crystal & symmetry & theory & result \\
\hline
Ti$_5$TaC$_6$ & C2/m, No. 12 & PBEsol & average nearest-neighbor distance at the 6-coordinate Ta site 2.177 Å \\
AuScO2 & P63/mmc & PBEsol & density ρ 8.364 g/cc; mean NN distance 2.049 Å; unit-cell parameter a 3.221 Å; cell length c 12.10 Å; average nearest-neighbor distance at the 6-coordinate Sc site 2.110 Å \\
CrCuTe2 & P4/mmm & PET-OMat-S (machine-learned potential) & B$_0$ 63 GPa \\
GdAg$_3$B & Pm$\bar{3}$m, No. 221 & PBE+U & largest local spin magnetic moment μ$_{spin}$ 7.183 μB \\